Simulation summary

compound; system; method; remark; result
Ru(0001): cyclo[C(CH)CHCHCHCH]* → cyclo[C(C)CHCHCHCH]* + H*; -; optB88-vdW//rev-vdW-DF2; not checked against measurements; reaction energy (each species adsorbed separately) -0.22 eV
splitting of CH2CCHCH* into co-products C2H2* and CH2C* on the (111) face of iridium; -; optB88-vdW//rev-vdW-DF2; not checked against measurements; reaction energy (each species adsorbed separately) -0.25 eV
amorphous HfO2 with 6.7 OH/nm²; "reaction O-H* + HfI4 → O-HfI3* + HI at a full inhibitor layer of butanethiol (bound by BuSH + OH* → C4H9S* + H2O; 3.3 per nm²), less one molecule per cell,, 1.19 nm² cell"; ωB97M-V//r2SCAN+rVV10; "not checked against measurements; one patch of a glass that a learned potential made; the separated products may be too high"; reaction energy (from the separated reactants to the separated products) -0.76 eV
H-transfer step from adsorbed CH3CH(CH)OH to the Rh(111) surface, CH3CH(CH)OH* → CH3C(CH)OH* + H*; -; rev-vdW-DF2; not checked against measurements; reaction energy (each species adsorbed separately) -0.32 eV
splitting of CH3C(CH)(CH3)NH2* into co-products CH3C(CH)CH3* and NH2* on the (111) face of copper; -; optB88-vdW//rev-vdW-DF2; not checked against measurements; reaction energy (each species adsorbed separately) 0.15 eV
HCOOH* → HCOO* + H* on Mo(110) already carrying 10.7 × 10¹⁴ O adatoms/cm²; 1.12 nm² cell; RPBE//rev-vdW-DF2; "not checked against measurements; the layer rearranges into a lower form than its reference; the layer has a lower arrangement that the search missed"; reaction energy (each species adsorbed separately) -0.99 eV
SiOCH model surface of methylated a-SiO2 (2.8 Si-CH3/nm², 1.4 OH/nm²); "reaction O-[C3H9Si]* + Ta(NtBu)(NMe2)3 → O-Ta(NtBu)(NMe2)2* + [C3H9Si]NMe2 (Ta(NtBu)(NMe2)3 = (tert-butylimido)tris(dimethylamido)tantalum) at a full inhibitor layer of (dimethylamino)trimethylsilane (bound by SiMe3(NMe2) + H* → SiC3H9* + C2H7N; 0.7 per nm²), 1.45 nm² cell"; HSE06-D3(BJ)//r2SCAN+rVV10; "not checked against measurements; one patch of a glass that a learned potential made; the slab may have a lower form"; "reaction energy (from the separated reactants to the adsorbed products) -0.47 eV; reaction energy (from the separated reactants to the separated products) -0.43 eV"
splitting of Al(CH3)3* into co-products Al(CH3)2* and CH3* on the (111) face of nickel; -; RPBE//rev-vdW-DF2; this method puts whole depositions too far uphill; reaction energy (each species adsorbed separately) -0.39 eV